PBEsol on r2SCAN geometries predicts that Sb diffusion via vacancies in titanium monosilicide [Pnma] (substituting for Si, with an Si vacancy partner, cell setting b < c < a) (remark: not checked against measurements) has an Eb(solute–vacancy), with Eb > 0 for attraction of 1.03 eV.
RPBE on r2SCAN geometries gives Zr diffusion via vacancies in molybdenum monocarbide [P6̄m2] (Mo-site substitutional–vacancy pair, vacancy also on the Mo site) (remark: not checked against measurements) an Eb(solute–vacancy), with Eb > 0 for attraction of 0.48 eV.
optB86b-vdW on r2SCAN geometries gives Hf diffusion via vacancies in ditantalum nitride [P3̄1m] (Ta-site substitutional–vacancy pair, vacancy also on the Ta site) (remark: not checked against measurements) an Eb(solute–vacancy), with Eb > 0 for attraction of 0.03 eV.
RPBE on r2SCAN geometries gives Ge diffusion via vacancies in rhodium silicide [Pnma] (at a Si lattice site with a paired Si vacancy, cell axes ordered b < a < c) (remark: not checked against measurements) an Eb(solute–vacancy), with Eb > 0 for attraction of 0.10 eV.